Calculated properties

Crystal	Space group	Case	Method	Remark	Result
CaCl2-type platinum dioxide	-	V_{O}	DD-RSH-CAM	further charges may be stable	donor level (+/0) above E_v 0.25 eV; donor level (+/0) below E_c 1.78 eV
SnCu₂Te₂	C2/c	-	r2SCAN+rVV10	-	energy cost of exfoliation per unit area (ΔE_exf) 21.4 meV Å⁻²; E_exf 85 meV atom⁻¹; ionisation energy I of the free-standing layer 4.26 eV